Simulation summary

r²SCAN+rVV10 gives LaAgCdAs2 [P3m1, trigonal] a density ρ of 7.06 g/cm³ and a cohesive energy of 3.80 eV/atom. r²SCAN+rVV10 predicts that BiIn4Te3 [I4/mmm] has a density ρ of 7.35 g/cm³, an energy above the convex hull of competing phases of 26 meV/atom, a cohesive energy of 2.89 eV/atom and a D(EF) of 0.35 per eV per atom. r²SCAN+rVV10 predicts that Cs2ZnSnTe4 [I-42m] has a density ρ of 5.31 g/cm³, an energy above the convex hull of competing phases of -6 meV/atom and a cohesive energy of 2.89 eV/atom. r²SCAN+rVV10 gives ZnInAsSe [R3m, rhombohedral] a density ρ of 5.44 g/cm³, an energy above the convex hull of competing phases of 49 meV/atom and a cohesive energy of 3.07 eV/atom.